At the AM05 level, GaGe2NiSr (I4mm, No. 107) shows a DOS within ~0.2 eV of E_F of 0.320 states/eV per atom.
At the HISS level, PPdZr (P-62m, No. 189) shows a DOS within ~0.2 eV of E_F of 0.544 states/eV per atom.
At the DFT-r2SCAN level, B4WY (P6/mmm, No. 191) shows a DOS within ~0.2 eV of E_F of 0.250 states/eV per atom, an intraband plasma frequency ω_p (isotropic average) of 6.070 eV, an intraband plasma energy for polarisation parallel to the basal plane of 6.513 eV, an ω_p ∥ c of 5.069 eV, a (ρλ)_avg over directions of 10.45 10⁻¹⁶ Ω m² and a basal-plane resistivity scaling figure of merit (ρ_0λ) of 9.271 10⁻¹⁶ Ω m².
According to DFT-PBEsol, AuBr2Cl2K2 (Cmmm, No. 65) has a DOS within ~0.2 eV of E_F of 0.424 states/eV per atom.
According to DFT-PBEsol, CuHfNi2 (P4/mmm, No. 123) has a DOS within ~0.2 eV of E_F of 0.308 states/eV per atom, an avg. Fermi velocity v_F of 5.489 10⁵ m/s, a modulus of rigidity (Hill average) of 78.48 GPa, a VRH Young's modulus of 205.3 GPa, a stiffness matrix element C11 of 247.2 GPa and a stiffness matrix element C12 of 163.1 GPa.
According to DFT-HSE06, CoFeGe2Sc (I-4m2, No. 119) (under biaxial strain of -0.75% in the (001) plane) has a DOS within ~0.2 eV of E_F of 0.325 states/eV per atom, an elastic strain energy of 1.499 meV/atom and an average in-plane stress (tensile positive) of -2.124 GPa.
At the DFT-r2SCAN level, Mo3Ru2Cu (P4/mmm) shows a DOS within ~0.2 eV of E_F of 0.910 states/eV per atom, an intraband plasma frequency ω_p (isotropic average) of 7.233 eV, an intraband plasma energy for polarisation parallel to the basal plane of 8.106 eV, an ω_p ∥ c of 5.055 eV, a (ρλ)_avg over directions of 5.688 10⁻¹⁶ Ω m² and a basal-plane resistivity scaling figure of merit (ρ_0λ) of 4.397 10⁻¹⁶ Ω m².
At the DFT-PBEsol level, Hf2S3Se3V (P3m1, No. 156) shows a DOS within ~0.2 eV of E_F of 0.230 states/eV per atom, a spin polarisation of the electronic states near the Fermi level of 77.86 % and a maximum spin magnetic moment on a single atom of 1.532 Bohr magnetons.
At the DFT (LDA) level, CaCu5-type Pt5Sr shows a DOS within ~0.2 eV of E_F of 0.583 states/eV per atom.
At the OFR2 level, AuZn (Pm-3m) (on the lattice of AuCu) shows a DOS within ~0.2 eV of E_F of 0.221 states/eV per atom and an avg. Fermi velocity v_F of 15.44 10⁵ m/s.
At the mBEEF level, Cu2Ir2Pt (C2/m, No. 12) shows a DOS within ~0.2 eV of E_F of 0.664 states/eV per atom.
At the OFR2 level, ZrVB4 (P6/mmm) shows a DOS within ~0.2 eV of E_F of 0.318 states/eV per atom.
According to r2SCAN+rVV10, GaNi2Pt (I-4m2, No. 119) has a DOS within ~0.2 eV of E_F of 0.980 states/eV per atom, an avg. Fermi velocity v_F of 2.615 10⁵ m/s, a spin polarisation of the electronic states near the Fermi level of -69.02 % and a maximum spin magnetic moment on a single atom of 0.562 Bohr magnetons.
According to HISS, delta′-niobium nitride (P6_3/mmc, No. 194) (-1.5% strain applied along the [1-100] axis) has a DOS within ~0.2 eV of E_F of 0.108 states/eV per atom, an elastic strain energy of 4.732 meV/atom and a uniaxial tensile stress (negative in compression) of -9.758 GPa.
At the TASK level, Ga2NP (R3m, No. 160) shows a DOS within ~0.2 eV of E_F of 0.043 states/eV per atom.
According to DFT-r2SCAN, Cu2GePd3 (Cmmm, No. 65) (-2% strain applied along the [010] axis) has a DOS within ~0.2 eV of E_F of 0.248 states/eV per atom, an elastic strain energy of 1.886 meV/atom and a uniaxial tensile stress (negative in compression) of -2.212 GPa.
At the DFT-HSE06 level, Al2NY6 (Fm-3m, No. 225) shows a DOS within ~0.2 eV of E_F of 0.706 states/eV per atom.
According to AM05, Mo3Rh (Pm-3n, No. 223) has a DOS within ~0.2 eV of E_F of 1.305 states/eV per atom.
At the optB88-vdW level, CuGa2Pd2Y (P-3m1, No. 164) shows a DOS within ~0.2 eV of E_F of 0.449 states/eV per atom.
At the DFT-r2SCAN level, AlMnPtRu (F-43m, No. 216) shows a DOS within ~0.2 eV of E_F of 0.546 states/eV per atom, an avg. Fermi velocity v_F of 2.831 10⁵ m/s, a spin polarisation of the electronic states near the Fermi level of 81.80 %, a modulus of rigidity (Hill average) of 105.0 GPa, a VRH Young's modulus of 269.2 GPa and a stiffness matrix element C11 of 304.8 GPa.
At the TPSS level, Pt2VW (Cmmm, No. 65) shows a DOS within ~0.2 eV of E_F of 0.838 states/eV per atom and an avg. Fermi velocity v_F of 3.736 10⁵ m/s.
According to r2SCAN+SOC, hR24-WB3 (R-3m) has a DOS within ~0.2 eV of E_F of 0.093 states/eV per atom.
According to DFT-PBEsol, ordered Ba0.5Sr0.5NbO3 (Fm-3m, No. 225) (pressurized to 7.5 GPa) has a DOS within ~0.2 eV of E_F of 0.224 states/eV per atom.
According to AM05, Mn2InGe (I4mm) (remark: doubtful: the result may owe much to the strain of another method's geometry) has a DOS within ~0.2 eV of E_F of 0.723 states/eV per atom, an avg. Fermi velocity v_F of 3.759 10⁵ m/s, a spin polarisation of the electronic states near the Fermi level of -22.00 % and a maximum spin magnetic moment on a single atom of 3.253 Bohr magnetons.
At the rev-vdW-DF2 level, Cd3SSe3Sn (R3m, No. 160) (pressurized to 1.5 GPa) shows a DOS within ~0.2 eV of E_F of 0.123 states/eV per atom.
At the DFT-HSE06 level, BaCdPt4 (F-43m, No. 216) (under biaxial strain of +1% in the (001) plane) shows a DOS within ~0.2 eV of E_F of 0.475 states/eV per atom, an elastic strain energy of 1.969 meV/atom and an average in-plane stress (tensile positive) of 1.653 GPa.
According to DFT-HSE06, FePt2Sb (I4/mmm, No. 139) (at the lattice parameters of FeRh2Sb) has a DOS within ~0.2 eV of E_F of 0.412 states/eV per atom, a spin polarisation of the electronic states near the Fermi level of -17.10 % and a maximum spin magnetic moment on a single atom of 3.417 Bohr magnetons.
According to DFT-PBEsol, D022 Ni3V has a DOS within ~0.2 eV of E_F of 0.661 states/eV per atom and an avg. Fermi velocity v_F of 2.734 10⁵ m/s.
At the DFT (LDA) level, NbNiSi (P6_3mc, No. 186) shows a DOS within ~0.2 eV of E_F of 0.604 states/eV per atom.
At the DFT-PBEsol level, Cu2GeTe3 (copper germanium telluride) (Imm2, No. 44) shows a DOS within ~0.2 eV of E_F of 0.179 states/eV per atom, a modulus of rigidity (Hill average) of 23.32 GPa, a VRH Young's modulus of 61.71 GPa, a Poisson's ratio ν_H in the Hill approximation of 0.323, a speed of sound (longitudinal, polycrystalline) of 3.809 km s⁻¹ and a polycrystalline transverse sound velocity of 1.948 km s⁻¹.
According to WC, AuMoZr2 (P4/mmm, No. 123) has a DOS within ~0.2 eV of E_F of 0.790 states/eV per atom and an avg. Fermi velocity v_F of 3.961 10⁵ m/s.
According to optB88-vdW, L12 yttrium trialuminide (Pm-3m, No. 221) has a DOS within ~0.2 eV of E_F of 0.334 states/eV per atom and an avg. Fermi velocity v_F of 7.530 10⁵ m/s.